Calculated properties

Crystal & Symmetry & Case & Theory & Remark & Result \\
\hline
TiCo5 & F-43m, cubic & - & mBEEF & doubtful & mean density of states in a window of roughly ±0.2 eV centred on EF 0.962 states/eV per atom; spin polarisation near the Fermi level -63.13 %; maximum spin magnetic moment on a single atom 1.880 Bohr magnetons \\
LiCoC4O4 & I-4m2, tetragonal & - & PBEsol & - & formation energy per atom -0.72 eV/atom \\
brannerite-type ZnV2O6 & C2/m & +2% uniaxial strain along [001], other dimensions held & PBEsol & - & directional harmonic mean hole mass ⟨1/mh*⟩⁻¹ 1.274 mₑ \\
C5H10N10O2 & P-1 & at 0.5 GPa & r2SCAN+D3(BJ)-ATM & - & directional harmonic mean hole mass ⟨1/mh*⟩⁻¹ 4.629 mₑ \\
tetragonal strontium tungstate & - & under uniaxial strain of +3% in the [110] direction, other dimensions fixed & r2SCAN & - & calculated electronic band gap 4.81 eV \\
Mg2FeO4 & Cmmm, orthorhombic & magnetic configuration: parallel & WC & - & volume per atom 10.3 A^3/atom \\
TiCo3CuAl & Amm2, orthorhombic & - & r2SCAN & - & magnetization M 0.62 Bohr magnetons per atom \\
W2CrMn & Fm-3m, cubic & - & WC & - & mean density of states in a window of roughly ±0.2 eV centred on EF 0.855 states/eV per atom; Fermi velocity averaged over the Fermi surface 3.210 10⁵ m/s \\